DFT results

Compound & Functional & Remark & n-type SBH [eV] & p-type SBH [eV] \\
\hline
CoSi (110) on a KTbS2 (10-14) substrate & r2SCAN+rVV10 with HSE06 band edges & this method failed a lab check: a barrier's change between two metals on one substrate; 4f levels left out & 1.22 & 1.92 \\
Pb (100) on a monoclinic Al2O3 (100) substrate & r2SCAN+rVV10 with HSE06 band edges & this method failed a lab check: a barrier's change between two metals on one substrate & 2.51 & 4.13 \\
Fm-3m NdSb(100) on P-4m2 AlInAs2(100) [zincblende (110)] & r2SCAN+rVV10 with HSE06 band edges & this method failed a lab check: a barrier's change between two metals on one substrate; 4f levels left out & 0.520 & 0.878 \\
CuAu3 (100) on a ZnTe (100) substrate & r2SCAN+rVV10 with HSE06 band edges & this method failed a lab check: a barrier's change between two metals on one substrate & 1.55 & 0.480 \\